Calculated properties

compound & symmetry & case & theory & remark & density of states within about 0.2 eV of the Fermi energy [states/eV per atom] & spin polarisation of the electronic states near the Fermi level [%] & maximum atom-resolved spin moment [Bohr magnetons] \\
\hline
Co1 Mn3 Ni4 & No. 123 & uniaxial [110] strain of +0.8% & OFR2 & not the ground state & 1.095 & 22.23 & 1.946 \\